DFT results

At the DFT-r2SCAN level, Au2AlSn [R-3m] shows a permittivity at 633 nm (ε1) of -25 and a permittivity at 633 nm (ε2) of 28. At the DFT-r2SCAN level, Sc2MgO [R3m] shows a permittivity at 633 nm (ε1) of -4.0 and a permittivity at 633 nm (ε2) of 12. According to DFT-r2SCAN, YCoNiSi2 [I-4m2] has a permittivity at 633 nm (ε1) of -2.1 and a permittivity at 633 nm (ε2) of 11. According to DFT-r2SCAN, Ga4InAg3Ba2 [P-4m2] has a permittivity at 633 nm (ε1) of -8.8 and a permittivity at 633 nm (ε2) of 15. At the DFT-r2SCAN level, Ag2Mg3Ba [P6/mmm] shows a permittivity at 633 nm (ε1) of -14 and a permittivity at 633 nm (ε2) of 12. At the DFT-r2SCAN level, TaHf3Sb [C2/m] shows a permittivity at 633 nm (ε1) of 5.2 and a permittivity at 633 nm (ε2) of 25. According to DFT-r2SCAN, Cu3Au5 [P4/mmm] has a permittivity at 633 nm (ε1) of -8.9 and a permittivity at 633 nm (ε2) of 7.0. According to DFT-r2SCAN, Sc6Ni13Ga4 [Im-3m] has a permittivity at 633 nm (ε1) of -7.9 and a permittivity at 633 nm (ε2) of 25. At the DFT-r2SCAN level, LaRh2GeSb [P4/nmm] shows a permittivity at 633 nm (ε1) of -0.56 and a permittivity at 633 nm (ε2) of 13. At the DFT-r2SCAN level, Ga3Sr2Ge [Pmm2] shows a permittivity at 633 nm (ε1) of 13 and a permittivity at 633 nm (ε2) of 19. At the DFT-r2SCAN level, La8Mg [I4/mmm] shows a permittivity at 633 nm (ε1) of -18 and a permittivity at 633 nm (ε2) of 21. According to DFT-r2SCAN, SrLaSn6 [R-3m] has a permittivity at 633 nm (ε1) of -15 and a permittivity at 633 nm (ε2) of 22. According to DFT-r2SCAN, Ga4Ni4Eu3 [I-43m] has a permittivity at 633 nm (ε1) of 2.0 and a permittivity at 633 nm (ε2) of 15. At the DFT-r2SCAN level, AlCu2CoSc4 [R-3m] shows a permittivity at 633 nm (ε1) of 1.0 and a permittivity at 633 nm (ε2) of 13. At the r2SCAN+rVV10 level, AgAsSe [Pnma] shows a permittivity at 633 nm (ε1) of 11 and a permittivity at 633 nm (ε2) of 6.2. At the DFT-r2SCAN level, Rh3Np [Pm-3m] shows a permittivity at 633 nm (ε1) of -8.9 and a permittivity at 633 nm (ε2) of 26. According to DFT-r2SCAN, Y3MgAl8 [R3m] has a permittivity at 633 nm (ε1) of -0.91 and a permittivity at 633 nm (ε2) of 35. At the r2SCAN+rVV10 level, Bi4Pd2Ba3 [C2/m] shows a permittivity at 633 nm (ε1) of 4.6 and a permittivity at 633 nm (ε2) of 17. At the DFT-r2SCAN level, ZnAgCuMg [F-43m] shows a permittivity at 633 nm (ε1) of -11 and a permittivity at 633 nm (ε2) of 3.2. According to DFT-r2SCAN, BiSnZr6 [Pm-3] has a permittivity at 633 nm (ε1) of -3.6 and a permittivity at 633 nm (ε2) of 20. According to DFT-r2SCAN, Ga3RhSc4 [Pmm2] has a permittivity at 633 nm (ε1) of -3.0 and a permittivity at 633 nm (ε2) of 15. At the DFT-r2SCAN level, Cu2RuTa [I4/mmm] shows a permittivity at 633 nm (ε1) of 15 and a permittivity at 633 nm (ε2) of 29. At the DFT-r2SCAN level, Si3C [P-4m2] shows a permittivity at 633 nm (ε1) of 11 and a permittivity at 633 nm (ε2) of 2.6. According to DFT-r2SCAN, ZnAu2SrSi [I-4m2] has a permittivity at 633 nm (ε1) of -2.8 and a permittivity at 633 nm (ε2) of 23. According to DFT-r2SCAN, Ga2Ni7Ca3 [R-3m] has a permittivity at 633 nm (ε1) of -8.6 and a permittivity at 633 nm (ε2) of 15. At the DFT-r2SCAN level, AuNb2B2 [Cmmm] shows a permittivity at 633 nm (ε1) of 3.5 and a permittivity at 633 nm (ε2) of 20. According to DFT-r2SCAN, Sn2Sr [Fd-3m] has a permittivity at 633 nm (ε1) of -13 and a permittivity at 633 nm (ε2) of 7.0. At the DFT-r2SCAN level, ZnPdNiHf [I-4m2] shows a permittivity at 633 nm (ε1) of 3.4 and a permittivity at 633 nm (ε2) of 24. At the DFT-r2SCAN level, GaNb2Hf [Cmcm] shows a permittivity at 633 nm (ε1) of -4.3 and a permittivity at 633 nm (ε2) of 24. At the DFT-r2SCAN level, AlCuPt [Fdd2] shows a permittivity at 633 nm (ε1) of -4.1 and a permittivity at 633 nm (ε2) of 20. According to DFT-r2SCAN, Mg4LaSi2 [P42/mnm] has a permittivity at 633 nm (ε1) of -1.8 and a permittivity at 633 nm (ε2) of 21. According to DFT-r2SCAN, In8AuCa2 [P4/mmm] has a permittivity at 633 nm (ε1) of -22 and a permittivity at 633 nm (ε2) of 20.